Calculated properties

Q: What does DFT-r2SCAN give for orthorhombic Co<sub>5</sub>Ir (space group Cmmm, No. 65)?
A: The absorption of a small sphere in water (400 to 700 nm) is 12 μm²/μm³ and the absorption of a small sphere in water (700 to 1350 nm) is 3.8 μm²/μm³.

Q: What does DFT-r2SCAN give for orthorhombic TiW<sub>5</sub> (space group Cmmm, No. 65)?
A: The absorption of a small sphere in water (400 to 700 nm) is 12 μm²/μm³ and the absorption of a small sphere in water (700 to 1350 nm) is 4.2 μm²/μm³.

Task: estimate the DFT-r2SCAN result for Sc2Ni (space group Fd-3m).
Answer: absorption of a small sphere in water (400 to 700 nm) 14 μm²/μm³ and absorption of a small sphere in water (700 to 1350 nm) 5.4 μm²/μm³

Q: What does DFT-r2SCAN give for tetragonal NiPdZn<sub>6</sub> (space group P4/mmm, No. 123)?
A: The absorption of a small sphere in water (400 to 700 nm) is 20 μm²/μm³ and the absorption of a small sphere in water (700 to 1350 nm) is 3.6 μm²/μm³.

Q: What does DFT-r2SCAN give for cubic ZrNiIrSn (space group F-43m, No. 216)?
A: The absorption of a small sphere in water (400 to 700 nm) is 9.9 μm²/μm³ and the absorption of a small sphere in water (700 to 1350 nm) is 5.7 μm²/μm³.

Q: What does DFT-r2SCAN give for tetragonal AuSn<sub>3</sub> (space group I4/mmm, No. 139)?
A: The absorption of a small sphere in water (400 to 700 nm) is 5.7 μm²/μm³ and the absorption of a small sphere in water (700 to 1350 nm) is 1.8 μm²/μm³.

Q: What does DFT-r2SCAN give for Zr2GaSb (space group P21/m)?
A: The absorption of a small sphere in water (400 to 700 nm) is 15 μm²/μm³ and the absorption of a small sphere in water (700 to 1350 nm) is 5.5 μm²/μm³.

Task: estimate the DFT-r2SCAN result for tetragonal LaRhAgSn<sub>2</sub> (space group P4/nmm, No. 129).
Answer: absorption of a small sphere in water (400 to 700 nm) 22 μm²/μm³ and absorption of a small sphere in water (700 to 1350 nm) 7.8 μm²/μm³

Q: What does DFT-r2SCAN give for hexagonal HfZrSbP (space group P6<sub>3</sub>mc, No. 186)?
A: The absorption of a small sphere in water (400 to 700 nm) is 12 μm²/μm³ and the absorption of a small sphere in water (700 to 1350 nm) is 5.8 μm²/μm³.

Q: What does DFT-r2SCAN give for trigonal BaNbTeO<sub>6</sub> (space group P-31c, No. 163)?
A: The absorption of a small sphere in water (400 to 700 nm) is 9.7 μm²/μm³ and the absorption of a small sphere in water (700 to 1350 nm) is 1.5 μm²/μm³.

Task: estimate the r2SCAN+rVV10 result for orthorhombic La<sub>3</sub>SnTe<sub>2</sub> (space group Immm, No. 71).
Answer: absorption of a small sphere in water (400 to 700 nm) 16 μm²/μm³ and absorption of a small sphere in water (700 to 1350 nm) 7.0 μm²/μm³

Q: What does DFT-r2SCAN give for Sc4Ni2InGe4 (space group C2/m)?
A: The absorption of a small sphere in water (400 to 700 nm) is 13 μm²/μm³ and the absorption of a small sphere in water (700 to 1350 nm) is 4.8 μm²/μm³.

Task: estimate the DFT-r2SCAN result for monoclinic Zr<sub>2</sub>Ni<sub>6</sub>Cu (space group C2/m, No. 12).
Answer: absorption of a small sphere in water (400 to 700 nm) 14 μm²/μm³ and absorption of a small sphere in water (700 to 1350 nm) 3.5 μm²/μm³

Q: What does DFT-r2SCAN give for Ca2MgGa2 (space group C2/m)?
A: The absorption of a small sphere in water (400 to 700 nm) is 24 μm²/μm³ and the absorption of a small sphere in water (700 to 1350 nm) is 6.1 μm²/μm³.

Q: What does DFT-r2SCAN give for orthorhombic WRh<sub>2</sub>Ir (space group Ama2, No. 40)?
A: The absorption of a small sphere in water (400 to 700 nm) is 5.5 μm²/μm³ and the absorption of a small sphere in water (700 to 1350 nm) is 3.0 μm²/μm³.

Task: estimate the DFT-r2SCAN result for rhombohedral Ca<sub>3</sub>MgRh<sub>8</sub> (space group R3m, No. 160).
Answer: absorption of a small sphere in water (400 to 700 nm) 16 μm²/μm³ and absorption of a small sphere in water (700 to 1350 nm) 2.6 μm²/μm³